[DFT-PBEsol] orthorhombic CGeSi₂ [No. 25], B_{Si} center (site 6 of 6), 1-in-24 replacement: near-Fermi-level density of states (DOS, window half-width ≈ 0.4 eV) = 0.174 states/eV per atom
[DFT-HSE06] tetragonal Ge₃La₂Rh₄Zn [No. 115]: near-Fermi-level density of states (DOS, window half-width ≈ 0.4 eV) = 0.478 states/eV per atom